Calculated properties

At the HSE06//r2SCAN+rVV10 level, the removal of one surface atom as AlF3(g) on AlN(10-10) with one F on each top Al and one H on each top N, after 2.2 N per nm² are each replaced by 3 F (in-plane supercell area: 0.93 nm2) (remark: not checked against measurements; a rebuilt layer, which a real surface needn't reach; an upper bound) shows a removal energy (at the easiest site found, with any ligands taken from the surface) of 2.16 eV. At the rev-vdW-DF2//r2SCAN+rVV10 level, the removal of one surface atom as SiF(g) on Si(100)-(2×1), with one Br on each dimer atom, after replacing 0.8 Br per nm² by F (1.18 nm² cell) (remark: not checked against measurements; an upper bound) shows a removal energy (at the easiest site found, with any ligands taken from the surface) of 5.64 eV. According to r2SCAN+rVV10, the removal of one surface atom as NiO(g) on initially clean NiSi(010) (Pnma setting, b the shortest axis) after adsorption of 7.1 O/nm² (in-plane supercell area: 1.13 nm2) (remark: not checked against measurements; a rebuilt layer, which a real surface needn't reach; an upper bound; the starting surface has a lower form) has a removal energy (at the easiest site found, with any ligands taken from the surface) of 8.75 eV. According to r2SCAN+rVV10, the removal of one surface atom as Au(g) on Au(100) surface carrying 0.7 adsorbed sulfur atoms per nm², with no termination before adsorption (in-plane supercell area: 1.34 nm2) (remark: not checked against measurements; an upper bound) has a removal energy (at the easiest site found, with any ligands taken from the surface) of 4.09 eV. According to RPBE//r2SCAN+rVV10, the removal of one surface atom as GeO(g) on Ge(100)-(2×1)-H with H–Ge–Ge–H dimers, after uptake of 18.8 O per nm² (in-plane supercell area: 1.28 nm2) (remark: not checked against measurements; a rebuilt layer, which a real surface needn't reach; an upper bound) has a removal energy (at the easiest site found, with any ligands taken from the surface) of 3.02 eV. According to r2SCAN+rVV10, the removal of one surface atom as Ag(g) on Ag(111) surface carrying 13.9 adsorbed bromine atoms per nm², with no termination before adsorption (in-plane supercell area: 0.86 nm2) (remark: not checked against measurements; a rebuilt layer, which a real surface needn't reach; an upper bound) has a removal energy (at the easiest site found, with any ligands taken from the surface) of 3.04 eV. At the RPBE//r2SCAN+rVV10 level, the removal of one surface atom as H2O(g) on hydroxylated, reconstructed SrO-terminated (001) surface of tetragonal SrTiO3, with OH bridging two Sr and lattice OH, after adsorbing 1.7 HCl per nm² (in-plane supercell area: 1.21 nm2) (remark: not checked against measurements; a rebuilt layer, which a real surface needn't reach; an upper bound) shows a removal energy (at the easiest site found, with any ligands taken from the surface) of 0.48 eV. According to rev-vdW-DF2//r2SCAN+rVV10, the removal of one surface atom as Co(g) on S-covered CoSi2(111), Si-Co-Si trilayer terminated (3.6 S per nm², starting from the bare surface) (in-plane supercell area: 1.10 nm2) (remark: not checked against measurements; a rebuilt layer, which a real surface needn't reach; an upper bound) has a removal energy (at the easiest site found, with any ligands taken from the surface) of 6.08 eV.